First-principles data

A (11-20)-oriented surface of InGa3N2As2 (space group R3m, no. 160) (5.4 Å film) was studied in PBEsol, where its computed band-gap energy equals 0.37 eV.